Task: estimate the RPBE result for the Σ19 (32-50)[0001] symmetric tilt grain boundary in hcp Hf (remark: the same calculation in r2SCAN missed its lab check; may depend on the cell's size).
Answer: E_GB 0.575 J m-2

Task: estimate the ωB97M-V//ωB97X-D3(BJ) result for the removal of NH3 from gaseous BF(NH3) to leave BF (remark: not checked against measurements).
Answer: bond strength (BDE, 0 K) 0.05 eV

Task: estimate the HSE result for Ca-Zr co-doped wurtzite AlN with 12.5% Ca and 12.5% Zr on the cation sites (zero external stress, random alloy modelled by one Al36Ca6Zr6N48 SQS) (remark: the same calculation in r2SCAN+rVV10 missed its lab check).
Answer: ε_xx^∞ (x ⊥ c) 4.69 and extraordinary component of the high-frequency dielectric tensor, E ∥ c 4.87

Task: estimate the r²SCAN result for Ti at the Σ13 (31-40)[0001] symmetric tilt grain boundary in hcp Ru (Ru-site substitution, d = 2.2 Å from the GB plane, GB area per solute 0.83 nm²) (remark: this method missed its lab check).
Answer: segregation energy relative to a substitutional site in bulk Ru (negative = favorable segregation) -0.37 eV